We ran DFT-r2SCAN on GaMnMo in I4mm and found that its E_form is -0.06 eV per atom. We ran DFT-r2SCAN on In2Mg5 in Cmcm and found that its width of the photon-energy range with hyperbolic dispersion is 0.00 eV and its average interband ε₂ between 800 and 2500 nm is 58. We ran DFT-r2SCAN on NbSb2Sn2Ti in P4mm and found that its ⟨V_Bader⟩(Ti) is 12.1 Å³, its ⟨V_Bader⟩(Nb) is 17.0 Å³, its ⟨V_Bader⟩(Sn) is 22.9 Å³ and its ⟨V_Bader⟩(Sb) is 28.3 Å³. When HfN4TaZr2 in P2/m is calculated with DFT-r2SCAN, the interband ε2 at 3 eV is 1.5 and the interband ε2 at 5 eV is 3.1.